Calculations on Ca-Ti co-doped wurtzite AlN with 16.7% Ca and 16.7% Ti on the cation sites ((0001) film, biaxial strain ε = -3%, one quasi-random cation arrangement in an Al32Ca8Ti8N48 cell) with r2SCAN+rVV10 yield a volume per cation site of 22.53 Å³, a c/a ratio of 1.661, a mean internal parameter u of 0.3761 and a mean in-plane stress (positive if tensile) of -10.3 GPa.
With r2SCAN + Boltzmann transport with a constant mean free path, we obtain for L10 TiGa [P4/mmm] (r2SCAN structure) (remark: this method missed its lab check) an ordinary weak-field Hall coefficient at 295 K (negative if electron-like) (field along a) of -0.339 ×10⁻¹⁰ m³/C, an ordinary weak-field Hall coefficient at 295 K (negative if electron-like) (field along c) of -0.325 ×10⁻¹⁰ m³/C and an ordinary weak-field Hall coefficient at 295 K (negative if electron-like) (averaged over directions) of -0.334 ×10⁻¹⁰ m³/C.
Calculations on a Zn atom (bonded to 4 O; 3.16 Å from the defect) at an O vacancy (charge 0; the missing O was bonded to 2 In, 1 Ga and 1 Zn; nearest metals Ga at 1.4 Å, In at 2.0 Å, Zn at 2.5 Å, In at 2.7 Å and Zn at 3.2 Å) in amorphous-phase InGaZnO4 with LAK on r2SCAN geometries (remark: such values missed their lab check; a learned potential made the glass) yield a quadrupole coupling C_Q of ⁶⁷Zn of 16.4 MHz.
With HSE06 on r2SCAN geometries, we obtain for an O atom (bonded to 4 Zn; 3.62 Å from the defect) at interstitial H (charge +1; as a hydroxyl; nearest metals Zn at 2.4 Å, Zn at 2.5 Å, Zn at 2.5 Å, Zn at 2.5 Å and In at 2.6 Å) in amorphous In-Zn mixed oxide with a molar In-to-Zn ratio of 1:3 (remark: such values missed their lab check; a learned potential made the glass) a quadrupole coupling C_Q of ¹⁷O of 3.18 MHz.